r2SCAN+rVV10 predicts that the reaction In-O + NH3 → In-NH2 + H-O of one molecule with one In-O bond in amorphous In2O3 (at one 2.16 Å bond picked as typical, with the attacked In bonded to 6 O, and the leaving O to 4 In at angles of 100°, 110° and 127° to the bond) (remark: a learned potential made the glass) has a theoretical gap of the cell at Γ (before the molecule comes) of 1.18 eV, a theoretical gap of the cell at Γ (with the molecule beside it, before it reacts) of 0.83 eV, a theoretical gap of the cell at Γ (at the transition state) of 1.02 eV and a theoretical gap of the cell at Γ (in the product) of 1.03 eV.